Calculations on the (110) surface of HfFeRhAl [F-43m] (4.3 Å film) with PBEsol yield a work function of 4.2 eV.